Computed values

Crystal	Space group	Case	Method	Remark	Result
hcp Ru (11-24)[1-100] symmetric tilt grain boundary containing Cr	-	Ru substitutional site, 1.2 Å off the boundary plane, 1 solute/0.65 nm²	r2SCAN	this method missed its lab check	segregation energy ΔE_seg from a bulk Ru substitutional site (negative if bound) -0.32 eV
amorphous oxide with a metal composition of In:Ga:Zn = 4:1:1	-	Ga atom (bonded to 4 O at 1.84 to 1.90 Å), pristine structure from quench run 6	HSE06 on r²SCAN geometries	such values missed their lab check; a learned potential made the glass	C_Q(⁷¹Ga) 18.4 MHz
gas-phase reaction Al(N(CH3)2)3 + Cl → Al(CH3NCH2)(N(CH3)2)2 + HCl	-	-	ωB97X-D3(BJ)	-	C–H interatomic distance for the bond that reacts in the first reactant 1.11 Å; Mayer bond order of the reacting C-H bond in the first reactant 0.95; Hirshfeld stockholder charge of the first reactant's aluminum atom 0.58 e; q_Hirshfeld(C) at the reaction site in the first reactant -0.07 e
reaction of HF with Si(OH)3–OSi(OH)3 (model compound for SiO2) that cleaves the Si–O linkage in aqueous solution	-	1 extra explicit H2O, 1 M etchant, associative mechanism	r²SCAN-D4/SMD//B3LYP-D4	this method missed its lab check; in ωB97M-V/SMD it lies below a neighboring minimum, so is no barrier from that side	ΔG(TS4) vs. separated reactants (Si–O cleavage, 25 °C) 30.5 kJ/mol
aminated monoclinic HfO2(001), with 3.8 bridging NH2 and 3.8 bridging OH per nm²	-	band of the wag of NH2 bonded to two Hf (mixed with the twist of NH2 bonded to two Hf; one mode per cell) at the reacting site before the step N-H* + SiMe3(NMe2) → N-SiMe3* + HNMe2, 1.1 nm² cell	rev-vdW-DF2	not checked against measurements	IR intensity per cell from the dynamic dipole normal to the surface 1.2 km/mol
MoC	P-6m2	vacancy-mediated migration of Mn, replacing molybdenum, with a molybdenum-site vacancy as its partner	optB86b-vdW on r²SCAN geometries	the same calculation in r2SCAN missed its lab check	Q at fixed vacancy concentration 3.08 eV
the reaction WCl5* → WCl4* + Cl* on Si-terminated tetragonal WSi2(112) precovered with 5.6 I per nm²	-	1.24 nm² cell	RPBE//rev-vdW-DF2	the layer has a lower arrangement that the search missed; the surface itself rearranges; the layer rearranges into a higher form than its reference, and a lower one may exist; may include a further rebuilding of the surface; any barrier to entering the layer is left out; the top lies below the separated reactants or products	TS energy vs. gas-phase reactant 1.22 eV
the aqueous conversion of [Sn(C6H5O2)(H2O)2]⁺ (distorted seesaw, singlet, ligand bound by 1 phenolic O and 1 phenolic OH, protonated at coordinated phenolic O) to [Sn(C6H5O2)(H2O)3]⁺ (seesaw, singlet, ligand bound by 1 phenolic O, protonated at phenolic O)	-	balanced by liquid water; ligand, in any protonation state: catecholate	ωB97M-V/SMD//B3LYP-D4 with no outer waters	not checked against measurements	standard Gibbs free energy change at 25 °C 19.2 kJ/mol
amorphous In-Ga-Zn oxide (In:Ga:Zn = 2:1:3)	-	Zn atom (bonded to 4 O; to 5 O without the defect; 3.99 Å from the defect) at an O vacancy holding two H (charge +2; as one H on metal and a hydroxyl; the missing O was bonded to 1 Ga and 3 Zn; nearest metals Zn at 1.9 Å, Zn at 2.0 Å, Zn at 2.3 Å, Ga at 3.1 Å and Zn at 3.4 Å)	r2SCAN	such values missed their lab check; a learned potential made the glass	C_Q(⁶⁷Zn) 39.4 MHz; asymmetry parameter η of the electric field gradient tensor 0.46
a-InGaO (In:Ga = 1:2)	-	O atom (bonded to 2 In and 2 Ga; 3.61 Å from the defect) at interstitial H (charge +1; as a hydroxyl; nearest metals Ga at 2.5 Å, In at 2.6 Å, Ga at 2.6 Å, In at 2.7 Å and In at 2.9 Å)	r2SCAN	not checked against measurements; a learned potential made the glass; without the cell's charged background, about 0.2 eV higher per unit of positive charge; with the core hole its sign may differ	initial-state oxygen 1s core-electron binding energy minus its mean value in the film without defects -0.13 eV; O 1s binding energy shift in the initial-state approximation, relative to the same atom without the defect 0.18 eV
GaSb	-	Ga–Ga complex (Ga_Sb–Ga_Sb), ground-state configuration in each charge state	DD-r²SCAN	the pair may not be bound; not checked against measurements	lowest of the three principal elastic dipole components, charge -3, Fermi level pinned to the VBM (positive = lattice dilation) -9.6 eV; elastic dipole tensor, middle principal component, q = -3, EF at VBM, positive if the defect expands the lattice -3.6 eV; largest principal elastic dipole component, q = -3, Fermi level referenced to and set at the VBM (positive sign for lattice dilation) -3.0 eV
gas-phase oxidative-addition reaction [Ir(acac)(CO)] + PH3 → [IrH(acac)(PH2)(CO)]	-	acac: acetylacetonate	collision theory for hard spheres 5 Å across	not checked against measurements; no saddle was found, and the real rate may be far lower; may be far slower at low pressure	upper-bound log₁₀[k∞(100 °C)/(cm³ molec⁻¹ s⁻¹)] -9.4; upper-bound log₁₀[k∞(200 °C)/(cm³ molec⁻¹ s⁻¹)] -9.3; upper-bound log₁₀[k∞(300 °C)/(cm³ molec⁻¹ s⁻¹)] -9.3; upper-bound log₁₀[k∞(400 °C)/(cm³ molec⁻¹ s⁻¹)] -9.3
ruthenium-containing [1-10] symmetric tilt boundary Σ11(332) in bcc molybdenum	-	number of solute atoms per unit GB area = 1.07 nm⁻²	PBEsol	the same calculation in r2SCAN missed its lab check	lowest segregation energy E_seg,min with respect to the most stable solute site in bulk Mo (negative if bound) -1.25 eV
an O vacancy with added H near the interface of HfO2 on Si(001)	-	2.7 Å into the amorphous HfO2 from interface 1, the upper (001) face of Si against HfO2	r2SCAN	one site in one model; shallow levels aren't counted; the passivant doesn't stay bonded at the defect; a nearby site is lower; a lower state of another sort isn't counted; includes a wider rearrangement of the stack; its depth differs with its charge	stable charge state q for EF = EV (Si) 3 e; thermodynamically stable charge state for EF at the Si CBM 1 e
Si(100)-(2×1) with the dangling bond of every dimer atom saturated by one Cl	-	C atom (in C13H17HfO; bonded to 3 C and Hf; one of 2 alike) of reacted Hf(MeCp)2Me(OMe) (split into C13H17ClHfO (with Cl from the slab, with no bond to the surface) and CH3 (on Si)), at a coverage of 0.42/nm²	HSE06 ΔSCF on r²SCAN+rVV10 geometries	not checked against measurements; other products may be lower	core-level C 1s binding-energy shift (relative to C bonded to 3 C and Hf in gaseous Hf(MeCp)2Me(OMe)) -0.51 eV
Si (Fd-3m) with V on 1.56% of the Si sites (7.7×10²⁰ cm⁻³)	-	periodic array of neutral dopants, at the undoped r2SCAN lattice, no spin-orbit coupling	HSE06 on r²SCAN geometries	not checked against measurements; its carriers are neither clearly free nor bound; the valence band edge is ill-defined	average energy of the majority-spin V d-derived valence-band level, referenced to the valence band maximum -0.90 eV; bottom of the majority-spin V d level in the valence band (above the valence band edge) -1.04 eV; top of the majority-spin vanadium d level in the valence band, referenced to the valence band top -0.78 eV; filling of the valence-band majority-spin V d level 100 %; share on V of the majority-spin V d level in the valence band 34 %
O interstitial at SiO2/polar Al0.25Ga0.75N interfaces	-	0.5 Å into the amorphous SiO2 from interface 2, the N face, (000-1), of Al0.25Ga0.75N against SiO2, bonded to 1 Ga + 1 Si at charge +2, bonded to 1 Ga + 1 Si at charge -2, Fermi level at the VBM of Al0.25Ga0.75N, against O2 molecules	HSE06	one site in one model; its depth differs with its charge; not checked against measurements	defect formation energy in charge state -1 3.64 eV
monolayer MoS2, with one top S in 16 missing	-	reaction TiCl4 → TiCl3* + Cl* (dissociative adsorption), 1.40 nm² simulation cell	r²SCAN+rVV10	the saddle may be that of another motion	Bader atomic charge Q(Mo) of the reacting atom in the transition-state structure 1.25 e; Bader atomic charge Q(S) of the reacting atom in the transition-state structure -0.80 e; Bader atomic charge Q(Ti) of the reacting atom in the transition-state structure 1.98 e; Bader atomic charge Q(Cl) of the reacting atom in the transition-state structure -0.60 e
amorphous oxide with a metal composition of In:Ga:Zn = 10:1:1	-	random atom, non-defective	HSE06 ΔSCF on r²SCAN geometries	not checked against measurements; a learned potential made the glass	mean Ga 2p binding energy of 14 sites minus that of all Ga atoms in the defect-free film 0.02 eV; lowest Ga 2p core-level shift among 14 sites, relative to the mean Ga 2p binding energy of the defect-free film -0.34 eV; highest of 14 site-resolved gallium 2p binding-energy shifts, with the gallium mean in the defect-free film taken as zero 0.46 eV; Ga 2p binding energy shift scatter (1σ, 14 sites) 0.20 eV; Ga 2p BE shift vs. the defect-free film's Ga mean (average of the 9 sites with 4 O as bonded neighbors) 0.03 eV; Ga 2p BE shift vs. the defect-free film's Ga mean (average of the 5 sites with 5 O as bonded neighbors) 0.00 eV
a parallel bilayer of GaSe-type InS in AbbA BccB stacking	-	sites lettered from the bottom, anions in capitals	HSE06 on r²SCAN+rVV10 geometries	not checked against measurements	highest valence-band energy minus the top-side vacuum energy, at 0.18 of the way from the Γ point to the K point -6.659 eV; fraction of the VBM probability density in layer 1 from the bottom 52 %; fraction of the VBM probability density in layer 2 from the bottom 48 %; conduction band minimum at Γ relative to the top vacuum level -4.364 eV; contribution of layer 1 from the bottom to the conduction band minimum 47 %; contribution of layer 2 from the bottom to the conduction band minimum 53 %
polar orthorhombic HfO2 (space group 29) with cation-site La at 6.25% and compensating O vacancies on 1.56% of the O sublattice	-	(001) thin film, in-plane biaxial strain +2%, one Hf30La2O63 quasirandom supercell, homogeneous ferroelectric switching along the Pbcm path in which O²⁻ penetrates the cation planes	PBEsol	the same calculation in r2SCAN+rVV10 missed its lab check; real films switch at far lower fields	intrinsic Ec from the steepest slope of the path (forward) 16.9 MV/cm; backward-switching intrinsic Ec, from the steepest gradient of the energy–polarization path 16.9 MV/cm
2H-WSe2	P63/mmc	Re on W's site, net spin 1 μB at charge 0 and 0 μB at charge -1	DD-r²SCAN + one-dimensional multiphonon theory with HSE06 coupling	such values missed their lab check badly, and real capture can be far faster	direct non-radiative multiphonon capture cross-section for electrons at 300 K, defect initially in charge state 0 5.4e-15 cm²
monoclinic ZrO2	P21/c	C on O's site next to C on O's site, charge +1, at a 3-fold site of O, C1 symmetry, local vibrational mode: the only one, mainly a stretch of C-C	r2SCAN	its lab check passed, but had no case like this	harmonic isotopic shift Δν of the doubly labelled ¹³C₂ defect relative to the ¹²C₂ defect -64.9 cm^-1
Al(CH3)3 adsorbed on Al-terminated Al3Ti(110) precovered with 6.4 I per nm²	-	periodic surface cell of 1.4 square nanometres	r²SCAN+rVV10//rev-vdW-DF2	the same calculation in rev-vdW-DF2 missed its lab check on clean surfaces; an adsorbed state may be short-lived; the layer has a lower arrangement that the search missed; it binds differently on the clean surface	change in E_ads with respect to the pristine surface (positive = less strongly bound) 0.55 eV
thermally driven ALD of rhodium on Rh(211) in [RhCp(η4-butadiene)]–O2–H2 ABC cycles	-	doses: 10 Pa for 2 s then 100 Pa for 10 s then 100 Pa for 10 s, with 5 s purges	a mean-field microkinetic model on rev-vdW-DF2 (worse than guessing on published processes)	this model missed its lab check; every site acts as a step edge in the model; the precursor already loosens a ligand as it lands; the model has no sink for the precursor's carbon, so any that stays limits growth; saturation is unsure, as dense layers rebuild the surface; self-limited growth	net GPC (Rh, 300 °C) 2.5 atoms/nm²; net GPC (Rh, 400 °C) 2.5 atoms/nm²
monolayer NbOI2 in the NbOI2-type structure	-	biaxial strain ε = +4%, relaxation started from a polar configuration	PBEsol	not checked against measurements	absolute VBM position (referenced to the vacuum above) -5.205 eV; EC − E_vac,top -4.239 eV
a-InGaO (In:Ga = 1:5)	-	hydroxyl's O at an O vacancy holding two H (charge +2)	HSE06 on r²SCAN geometries	such values missed their lab check; a learned potential made the glass; some sites include a lasting rearrangement of the glass	site-averaged magnitude of C_Q for ¹⁷O (9 sites) 5.99 MHz; lowest absolute value of C_Q(¹⁷O) across 9 sites 4.04 MHz; unsigned ¹⁷O QCC (C_Q), max. over 9 sites 7.43 MHz; variability (1 SD) in the magnitude of the ¹⁷O QCC (C_Q) across 9 sites 1.13 MHz
zinc-blende InP	F-43m	C on P's site next to Sn on In's site, charge 0	r2SCAN	-	average Bader charge of 3 In atoms 2.8 Å from the defect center 0.90 e; average Bader charge of 3 P atoms 3.2 Å from the defect center -0.84 e; average Bader charge of 6 P atoms 4.3 Å from the defect center -0.83 e; average Bader charge of 2 P atoms 5.1 Å from the defect center -0.83 e; average Bader charge of 3 In atoms 5.3 Å from the defect center 0.83 e; average Bader charge of 2 In atoms 5.9 Å from the defect center 0.82 e
InAlP2	P-4m2	La on Al's site, with the pure elements as reservoirs	HSE06	a hybrid suits this metal reservoir poorly; not checked against measurements	energy of defect formation with the Fermi level at the gap centre -0.05 eV; thermodynamically stable charge state at EF = E_VBM + Eg/2 0.00 e; charge-state 0 formation energy (EF at the VB maximum) -0.05 eV
H interstitial near the amorphous HfO2/monolayer MoS2 interface	-	0.4 Å into monolayer MoS2 from interface 2, bonded to 1 O in charge state +1 and to 1 Hf in charge state -1	r²SCAN+rVV10	one site in one model; the same calculation in HSE06 missed its lab check	effective electron correlation energy, U_eff, of the defect in charge state 0 -2.47 eV
gas-phase dissociative electron attachment e⁻ + Hf(NMe2)3(OSiH3) → Hf(NMe2)2(OSiH3) + NMe2⁻	-	-	B2GP-PLYP-D3(BJ)//ωB97X-D3(BJ)	not checked against measurements	0 K thermochemical threshold energy 3.73 eV
short-circuited MIM structure (insulator: wurtzite Al0.86Sc0.14N(0001), electrodes: MoSi2(110))	-	8 cation planes thick, ordered alloy with zigzag chains of the rarer cation, tetragonal MoSi2 strained to fit the film, abrupt single-domain model, at the interface that the polarization points toward	r²SCAN+rVV10	not checked against measurements; the electrode is strained by up to 7.5%; an electrode reconstructed	out-of-plane separation Δz between the film's outermost cations and the electrode's terminating plane 2.49 Å; out-of-plane buckling of the electrode's atomic layer adjacent to the film 0.30 Å; total Bader charge in the interface-side half of the electrode slab -4.64 e/nm²; mean Bader charge q_Bader of the film's outermost N -2.31 e; max. height of film N above the film's terminating cation layer -0.43 Å